DFT results

Ag2CdHfTe4 (P-42m) by r²SCAN+rVV10 => magnetic moment 0.00 μB per atom